Formula & Space group & Method & Result \\
\hline
Nb2GeB & P63/mmc & r2SCAN meta-GGA & Nb 4d electron count per atom (filled states) 4.2; DOS-weighted average of E − E_F over occupied Nb 4d states -2.73 eV; Ge 4s electron count per atom (filled states) 1.3; DOS-weighted average of E − E_F over occupied Ge 4s states -8.73 eV; Ge 4p electron count per atom (filled states) 2.7; DOS-weighted average of E − E_F over occupied Ge 4p states -2.91 eV \\
Tl2O & R-3m & r2SCAN+rVV10 & calculated minimum direct band gap with spin-orbit coupling 0.85 eV \\